r²SCAN+rVV10 predicts that La2 Sn1 [I4/mmm] has a bulk modulus B0 of 48 GPa. r²SCAN+rVV10 gives Ge1 Mn1 O4 [I4₁md] a net magnetic moment μ of 0.00 μB per atom. HSE06 gives Al1 In1 O3 [P6₃/mmc] a minimum vertical separation between the two lowest conduction bands near the CBM (HSE06, up to 5 eV) of 1.47 eV. HSE06 gives In7AlP8 [F-43m] a net magnetic moment μ of 0.00 μB per atom. r2SCAN gives Ba1 Nb3 O9 Rb1 Ta2 [P4mm] a density of 7.94 g/cm³, a ΔE vs. competing phases of 10 meV atom⁻¹, an E_coh of 6.70 eV atom⁻¹ and a total DOS at the Fermi energy of 0.20 per eV per atom. DD-r²SCANH with spin-orbit coupling gives Cd3 F6 S1 Sn1 [R3m] a DD-r²SCANH direct–fundamental gap difference Eg,dir − Eg of 0.00 eV. r2SCAN gives Ga1 Ir2 [Pmma] a formation energy from the elements of -0.25 eV atom⁻¹. r2SCAN predicts that Ni4 P3 [P4/mmm] has a V/N of 13.8 Å³ per atom. r2SCAN gives epsilon-titanium(II) oxide a rigidity modulus of 145 GPa and a Young's modulus of elasticity of 360 GPa. r2SCAN gives Ba2 Hf1 Nb2 O10 Rb2 [Cmcm] a formation energy from the elements of -3.08 eV atom⁻¹. r2SCAN predicts that Na2Th8(CN2)5N8 [R-3m] has a density of 6.89 g/cm³. r2SCAN gives N2 Sc1 Y1 [Fd-3m] a V/N of 13.0 Å³ per atom.